Simulation summary

With r²SCAN, we obtain for Mg₂HgZnTe₄ [I4̄2m] a modulus of elasticity in shear of 16 GPa and a Young's modulus E of 42 GPa.